Computed values

| Crystal | Case | Theory | Remark | Result |
|---|---|---|---|---|
| bare TiN(100) surface | Si atom (bonded to N and 3 C) of intact adsorbed trimethyl(pyrrolidino)silane, surface concentration Γ = 0.86 nm⁻² | r²SCAN ΔSCF on r²SCAN+rVV10 geometries | not checked against measurements | initial-state part of the Si 2p3/2 shift (relative to Si bonded to N and 3 C in gaseous SiMe3(NC4H8), after adding the adsorbate-free surface's work function) 1.14 eV |
| p(2×2) asymmetric-dimer reconstruction of clean Si(100) | Si atom (bonded to F and 3 C) of intact adsorbed SiMe3F, surface concentration Γ = 0.85 nm⁻² | r²SCAN ΔSCF on r²SCAN+rVV10 geometries | its lab check passed, but had no case like this; at best metastable, as a reacted form is lower | initial-state part of the Si 2p3/2 shift (relative to the substrate's own line) 1.18 eV |